Calculated properties

Calculations on subsurface interstitial H under the W(110) surface (the most weakly bound atom of an adsorbed layer of 10.5 H atoms/nm² (6 per cell), with the others left on the surface, most stable site 2.15 to 4.3 Å deep) with rev-vdW-DF2 yield a vibrational frequency of H in the fixed host (lowest of three modes) of 1138 cm⁻¹, a vibrational frequency of H in the fixed host (middle of three modes) of 1526 cm⁻¹ and a vibrational frequency of H in the fixed host (highest of three modes) of 1538 cm⁻¹. With rev-vdW-DF2, we obtain for subsurface interstitial H under the N-terminated ε-TaN(10-11) surface (the most weakly bound atom of an adsorbed layer of 9.5 H atoms/nm² (8 per cell), with the others left on the surface, most stable site up to 2.15 Å deep) a vibrational frequency of H in the fixed host (lowest of three modes) of 1173 cm⁻¹, a vibrational frequency of H in the fixed host (middle of three modes) of 1213 cm⁻¹ and a vibrational frequency of H in the fixed host (highest of three modes) of 1523 cm⁻¹.